First-principles data

At the DFT-r2SCAN level, cubic ordered Ba0.25Sr0.75Ag (#229) shows a ⟨V_Bader⟩(Ba) of 28.7 Å^3, a ⟨V_Bader⟩(Sr) of 21.8 Å^3 and a ⟨V_Bader⟩(Ag) of 37.7 Å^3.
According to r2SCAN+rVV10, trigonal SnAu2Te3 (#164) has an Au 5d electron count per atom (filled states) of 9.6, an Au 5d-band center vs. EF (occupied states) of -4.92 eV, a Sn 5s electron count per atom (filled states) of 1.8, a Sn 5s-band center vs. EF (occupied states) of -6.83 eV, a Sn 5p electron count per atom (filled states) of 2.3 and a Sn 5p-band center vs. EF (occupied states) of -3.48 eV.
According to DFT-r2SCAN, cubic Pd6Sr2Ge (#225) has a first-neighbor distance r(Pd–Ge) of 2.43 Å and a first-neighbor distance r(Sr–Pd) of 3.13 Å.
At the DFT-r2SCAN level, hexagonal In3RhLa3Ge2 (#189) shows a reflectivity at 450 nm of 52 %, a reflectivity at 550 nm of 49 %, a reflectivity at 633 nm of 53 % and a reflectivity at 650 nm of 52 %.